r²SCAN gives a lead-on-tin substitution (8-fold site) in Zr5Sn4 in P63/mcm, #193 (6.25% Pb) a density of states within about 0.4 eV of the Fermi level of 0.550 states/eV per atom.